{"compound": "Co2Al", "space_group": "Fd-3m", "method": "LAK", "magnetic moment per atom [Bohr magnetons per atom]": 1.19}
{"compound": "tolbachite (CuCl2)", "space_group": "C2/m", "method": "rev-vdW-DF2", "magnetic moment per atom [Bohr magnetons per atom]": 0.31}
{"compound": "copper(II) molybdate (CuMoO4)", "space_group": "P4/nbm", "method": "vdW-DF2", "magnetic moment per atom [Bohr magnetons per atom]": 0.00}
{"compound": "Al5PdFe4", "space_group": "P4/mmm", "method": "rMS-RPBEl", "magnetic moment per atom [Bohr magnetons per atom]": 0.17}
{"compound": "MnScBr5", "space_group": "C2/c", "method": "HISS", "magnetic moment per atom [Bohr magnetons per atom]": 0.71}
{"compound": "AgNi3Cu2", "space_group": "P-3m1", "method": "GGA-PBEsol", "magnetic moment per atom [Bohr magnetons per atom]": 0.11}
{"compound": "ReCaF6", "space_group": "R-3", "system": "ε_[0001] = -1.6%, uniaxial", "method": "LDA", "magnetic moment per atom [Bohr magnetons per atom]": 0.38}
{"compound": "Au2Co7Y3", "space_group": "R-3m", "method": "GGA-PBEsol", "magnetic moment per atom [Bohr magnetons per atom]": 0.63}
{"compound": "MoK2F6", "space_group": "P-3m1", "method": "r²SCAN", "magnetic moment per atom [Bohr magnetons per atom]": 0.22}
{"compound": "Mo7Mn", "space_group": "P4/mmm", "method": "LDA", "magnetic moment per atom [Bohr magnetons per atom]": 0.04}
{"compound": "Ir9FeV2", "space_group": "P4/mmm", "method": "r²SCAN", "remark": "not the ground state", "magnetic moment per atom [Bohr magnetons per atom]": 0.32}
{"compound": "manganese ditelluride (MnTe2)", "space_group": "R-3m", "system": "under biaxial strain of -1.6% in the (0001) plane", "method": "rMS-RPBEl", "magnetic moment per atom [Bohr magnetons per atom]": 1.03}
{"compound": "Ga4ZnMnO8", "space_group": "F-43m", "system": "under biaxial strain of +2% in the (111) plane", "method": "TASK", "magnetic moment per atom [Bohr magnetons per atom]": 0.36}
{"compound": "FeCl2F6", "space_group": "R-3", "method": "optB88-vdW+SOC", "magnetic moment per atom [Bohr magnetons per atom]": 0.22}
{"compound": "C6H18Cr2N12", "space_group": "R-3", "system": "ε_[1-100] = -0.8%, uniaxial", "method": "HSE", "magnetic moment per atom [Bohr magnetons per atom]": 0.16}
{"compound": "V2BiF9", "space_group": "P321", "method": "r²SCAN", "magnetic moment per atom [Bohr magnetons per atom]": 0.33}
{"compound": "AlIn2VO6", "space_group": "R3", "method": "HSE12s", "magnetic moment per atom [Bohr magnetons per atom]": 0.20}
{"compound": "Ga2CoMn3V2", "space_group": "R3m", "method": "GGA-PBEsol", "magnetic moment per atom [Bohr magnetons per atom]": 0.23}
{"compound": "Co3Mn2Ge", "space_group": "P-3m1", "system": "pressure: 6 GPa", "method": "rVV10", "magnetic moment per atom [Bohr magnetons per atom]": 1.50}
{"compound": "AlFe3Y2", "space_group": "R-3m", "method": "optPBE-vdW", "magnetic moment per atom [Bohr magnetons per atom]": 0.00}
{"compound": "Co2TiGe", "space_group": "Fm-3m", "method": "GGA-PBEsol", "magnetic moment per atom [Bohr magnetons per atom]": 0.50, "experimental value": "saturation moment per atom = 0.485 μB (L2_1)"}
{"compound": "CoW6Ta", "space_group": "P4/mmm", "system": "keeping the TaW6Mo lattice", "method": "rev-vdW-DF2", "magnetic moment per atom [Bohr magnetons per atom]": 0.21}
{"compound": "OsMnBaO6", "space_group": "P312", "system": "under biaxial strain of -1.5% in the (0001) plane", "method": "HSEsol", "magnetic moment per atom [Bohr magnetons per atom]": 0.56}
{"compound": "Au7Mn", "space_group": "I4/mmm", "method": "BEEF-vdW", "magnetic moment per atom [Bohr magnetons per atom]": 0.00}
{"compound": "RuCrTi2", "space_group": "Fm-3m", "method": "WC", "magnetic moment per atom [Bohr magnetons per atom]": 0.38}
{"compound": "NiRuSi", "space_group": "P4/nmm", "method": "WC", "magnetic moment per atom [Bohr magnetons per atom]": 0.25}
{"compound": "RhCdF6", "space_group": "P-31c", "method": "HSE", "magnetic moment per atom [Bohr magnetons per atom]": 0.12}
{"compound": "neptunium tribromide (NpBr3)", "space_group": "P6_3/m", "system": "ε_biax = +2.4% in the (0001) plane, all other strains zero", "method": "r²SCAN-L", "magnetic moment per atom [Bohr magnetons per atom]": 1.00}
{"compound": "Co3W", "space_group": "Pm-3n", "method": "TASK", "magnetic moment per atom [Bohr magnetons per atom]": 0.74}
{"compound": "GaCo6Fe5", "space_group": "Cmmm", "method": "HSEsol", "magnetic moment per atom [Bohr magnetons per atom]": 2.08}
{"compound": "Ni3Mg5O8", "space_group": "R-3m", "system": "↑↑ spin arrangement", "method": "r²SCAN", "magnetic moment per atom [Bohr magnetons per atom]": 0.38}
{"compound": "In2CoSiO6", "space_group": "R3", "method": "GGA-PBEsol", "magnetic moment per atom [Bohr magnetons per atom]": 0.30}